crystal  system  method  remark  result
amorphous Si3N4 with 4.3 NH2 and 4.3 NH per nm², carrying the product of N-H* + Ru(C6H6)(chd) → N-Ru(C6H6)(chd·H)*  reaction Ru(C6H6)(chd·H)* + H2 → RuH(C6H6)* + chd·H2, in-plane cell area 1.16 nm², pressure of the gas 10 Pa  transition-state theory on rev-vdW-DF2//r2SCAN+rVV10  not checked against measurements; a lower path may exist; a spin crossing wasn't calculated; its edge-sharing tetrahedra may be unusually reactive; one patch of a glass that a learned potential made; the precursor's own reaction is doubtful; the slab has a lower form; with estimated vibrations  log10 of the forward rate constant from the adsorbed state (s⁻¹) at 250 °C 6.4
a-Al$_2$O$_3$ (7.2 OH/nm²)  reaction O-H* + Mo(PhEt)2 → O-Mo(PhEt)(PhEt·H)* (Mo(PhEt)2 = bis(ethylbenzene)molybdenum) at a full inhibitor layer of acetylacetone (enol) (bound by Hacac + OH* → C5H7O2* + H2O; 3.6 per nm²), in-plane cell area 1.11 nm², pressure of the gas 10 Pa  transition-state theory on optB88-vdW//r2SCAN+rVV10  not checked against measurements; a higher saddle may lie on the way; crowded by its periodic images; one patch of a glass that a learned potential made; the slab has a lower form; with estimated vibrations  log10 of the forward rate constant from the adsorbed state (s⁻¹) at 250 °C -32.4
a-SiO$_2$ (4.1 OH/nm²)  reaction O-H* + Hf(MeCp)2Me2 → O-Hf(MeCp)2Me* + CH4 (Hf(MeCp)2Me2 = dimethylbis(methylcyclopentadienyl)hafnium) at a full inhibitor layer of acetic acid (bound by AcOH + OH* → C2H3O2* + H2O; 3.4 per nm²), in-plane cell area 1.45 nm², pressure of the gas 10 Pa  transition-state theory on HSE06-D3(BJ)//r2SCAN+rVV10  not checked against measurements; one patch of a glass that a learned potential made; the slab has a lower form; with estimated vibrations  log10 of the forward rate constant from the adsorbed state (s⁻¹) at 250 °C -4.4
bare Co(0001)  reaction [C2H3O2]* + MoCl5 → Cl* + [C2H3O2]MoCl4* at a full inhibitor layer of acetic acid (bound by AcOH → C2H3O2* + ½ H2; 6.8 per nm²), less one molecule per cell,, 1.47 nm² cell, gas at 10 Pa  transition-state theory on rev-vdW-DF2//r2SCAN+rVV10  not checked against measurements; from a constrained structure, not a true saddle; the adsorbed precursor is ionized, so this holds only at about one per cell; the rate leaves out the wait in a deeper state, so may be far too fast; the top may be a constrained point on the way into the layer; with estimated vibrations  log10 of the forward rate constant from the adsorbed state (s⁻¹) at 400 °C 10.2
Ru(0001) (clean surface)  reaction FC6H4NH2 → C6H5FN* + H* (by N-H scission), in-plane cell area 1.01 nm², pressure of the gas 10 Pa  transition-state theory on optB88-vdW//r2SCAN+rVV10  r2SCAN+rVV10 missed its lab check on sticking probabilities; with estimated vibrations  log10 of the forward rate constant from the adsorbed state (s⁻¹) at 250 °C 5.5
a-HfO$_2$ (6.7 OH/nm²)  reaction MoCl5 → MoCl4* + Cl* at a full inhibitor layer of aniline (bound by aniline + OH* → C6H6N* + H2O; 4.2 per nm²), less one molecule per cell,, in-plane cell area 1.19 nm², pressure of the gas 10 Pa  transition-state theory on rev-vdW-DF2//r2SCAN+rVV10  not checked against measurements; from a constrained structure, not a true saddle; one patch of a glass that a learned potential made; with estimated vibrations  log10 of the forward rate constant from the adsorbed state (s⁻¹) at 400 °C 8.4
bare W(110)  reaction HfCl4 → HfCl4* (between the inhibitors) at a full inhibitor layer of diethyl disulfide (bound by Et2S2 → 2 C2H5S*; 2.7 per nm²), less one molecule per cell,, 1.48 nm² cell, gas at 10 Pa  transition-state theory on optB88-vdW//r2SCAN+rVV10  not checked against measurements; from a constrained structure, not a true saddle; the inhibitors move aside, over an unknown barrier; the top may be a constrained point on the way into the layer; with estimated vibrations  log10 of the forward rate constant from the adsorbed state (s⁻¹) at 250 °C 11.6
amorphous WO3 with 4.1 OH per nm² (a model of tungsten's native oxide)  reaction O-[C3H9Si]* + HfCl4 → O-HfCl3* + [C3H9Si]Cl at a full inhibitor layer of (dimethylamino)trimethylsilane (bound by SiMe3(NMe2) + H* → SiC3H9* + C2H7N; 2.7 per nm²), 1.46 nm² cell, gas at 10 Pa  transition-state theory on rev-vdW-DF2//r2SCAN+rVV10  not checked against measurements; from a constrained structure, not a true saddle; one patch of a glass that a learned potential made; with estimated vibrations  log10 of the forward rate constant from the adsorbed state (s⁻¹) at 250 °C -9.0
bare TiN(100) slab  reaction Hf(NMe2)4 → C8H23HfN4* + H* (by C-H scission, on the surface's metal atoms; Hf(NMe2)4 = tetrakis(dimethylamido)hafnium) at a full inhibitor layer of butylphosphonic acid (bound by BuPO3H2 → PC4H10O3* + ½ H2; 5.6 per nm²), less one molecule per cell,, in-plane cell area 1.78 nm², pressure of the gas 10 Pa  transition-state theory on rev-vdW-DF2//r2SCAN+rVV10  not checked against measurements; from a constrained structure, not a true saddle; with estimated vibrations  log10 of the forward rate constant from the adsorbed state (s⁻¹) at 250 °C -29.5
a-InGaZnO$_4$ (6.9 OH/nm²)  reaction O-H* + HfCl4 → O-HfCl3* + HCl at a full inhibitor layer of aniline (bound by aniline + OH* → C6H6N* + H2O; 4.3 per nm²), in-plane cell area 1.16 nm², pressure of the gas 10 Pa  transition-state theory on rev-vdW-DF2//r2SCAN+rVV10  not checked against measurements; from a constrained structure, not a true saddle; one patch of a glass that a learned potential made; the slab has a lower form; the top may be a constrained point on the way into the layer; with estimated vibrations  log10 of the forward rate constant from the adsorbed state (s⁻¹) at 250 °C -3.6
hydroxylated monoclinic ZrO$_2$ ($\bar{1}$11) surface with a bridging OH density of 4.5 nm⁻²  reaction [C6H6N]* + Ru(EtCp)2 → EtCp* + [C6H6N]Ru(EtCp)* (Ru(EtCp)2 = bis(ethylcyclopentadienyl)ruthenium) at a full inhibitor layer of aniline (bound by aniline + OH* → C6H6N* + H2O; 2.3 per nm²), in-plane cell area 1.33 nm², pressure of the gas 10 Pa  transition-state theory on ωB97M-V//r2SCAN+rVV10  not checked against measurements; from a constrained structure, not a true saddle; with estimated vibrations  log10 of the forward rate constant from the adsorbed state (s⁻¹) at 250 °C -8.6
OH-covered wurtzite CoO(0001) (5.7 bridging OH/nm²) as a model for the native oxide on Co  reaction [C5H7O2]* + Ru(EtCp)2 → EtCp* + [C5H7O2]Ru(EtCp)* (Ru(EtCp)2 = bis(ethylcyclopentadienyl)ruthenium) at a full inhibitor layer of acetylacetone (enol) (bound by Hacac + OH* → C5H7O2* + H2O; 2.8 per nm²), in-plane cell area 1.40 nm², pressure of the gas 10 Pa  transition-state theory on HSE06-D3(BJ)//r2SCAN+rVV10  not checked against measurements; a structure isn't fully relaxed; from a constrained structure, not a true saddle; with estimated vibrations  log10 of the forward rate constant from the adsorbed state (s⁻¹) at 250 °C -54.6
bare Mo(110)  reaction [C5H13O2Si]* + Mo(NtBu)2(NMe2)2 → NMe2* + [C5H13O2Si]Mo(NtBu)2(NMe2)* (Mo(NtBu)2(NMe2)2 = bis(tert-butylimido)bis(dimethylamido)molybdenum) at a full inhibitor layer of trimethoxy(propyl)silane (bound by Si(nPr)(OMe)3 → SiC5H13O2* + CH2O* + ½ H2; 2.0 per nm²), 1.54 nm² cell, gas at 10 Pa  transition-state theory on optB88-vdW//r2SCAN+rVV10  not checked against measurements; from a constrained structure, not a true saddle; with estimated vibrations  log10 of the forward rate constant from the adsorbed state (s⁻¹) at 250 °C -18.6
Cu(111) (clean surface)  reaction [C4H9O3P]H* + RuCp2 → [C4H9O3P]Ru(C5H5)* + CpH (RuCp2 = bis(cyclopentadienyl)ruthenium) at a full inhibitor layer of butylphosphonic acid (bound by BuPO3H2 → PC4H10O3* + ½ H2; 5.4 per nm²), in-plane cell area 1.48 nm², pressure of the gas 10 Pa  transition-state theory on rev-vdW-DF2//r2SCAN+rVV10  not checked against measurements; from a constrained structure, not a true saddle; with estimated vibrations  log10 of the forward rate constant from the adsorbed state (s⁻¹) at 250 °C -45.8
amorphous MoO$_3$ with 4.1 OH/nm² (model of the native oxide on Mo)  reaction Hf(NMe2)4 → Hf(NMe2)3* + NMe2* (Hf(NMe2)4 = tetrakis(dimethylamido)hafnium), in-plane cell area 1.46 nm², pressure of the gas 10 Pa  transition-state theory on optB88-vdW//r2SCAN+rVV10  r2SCAN+rVV10 missed its lab check on sticking probabilities; an electron probably moves on adsorption; from a constrained structure, not a true saddle; one patch of a glass that a learned potential made; with estimated vibrations  log10 of the forward rate constant from the adsorbed state (s⁻¹) at 250 °C 4.2
Pt(111) (clean surface)  reaction [C6H15O3Si]* + Ru(tmm)(CO)3 → [C6H15O3Si]Ru(tmm)(CO)2* + CO (Ru(tmm)(CO)3 = tricarbonyl(trimethylenemethane)ruthenium) at a full inhibitor layer of trimethoxy(propyl)silane (bound by Si(nPr)(OMe)3 → SiC6H15O3* + ½ H2; 1.8 per nm²), in-plane cell area 1.67 nm², pressure of the gas 10 Pa  transition-state theory on rev-vdW-DF2//r2SCAN+rVV10  not checked against measurements; an unconfirmed saddle; with estimated vibrations  log10 of the forward rate constant from the adsorbed state (s⁻¹) at 250 °C -5.0
amorphous Ta2O5 with 4.7 OH per nm²  reaction MoCl5 → MoCl4* + Cl* at a full inhibitor layer of acetylacetone (enol) (bound by Hacac + OH* → C5H7O2* + H2O; 3.1 per nm²), less one molecule per cell,, 1.27 nm² cell, gas at 10 Pa  transition-state theory on rev-vdW-DF2//r2SCAN+rVV10  not checked against measurements; from a constrained structure, not a true saddle; one patch of a glass that a learned potential made; the reference layer relaxed to a lower form; the slab has a lower form; with estimated vibrations  log10 of the forward rate constant from the adsorbed state (s⁻¹) at 400 °C 9.2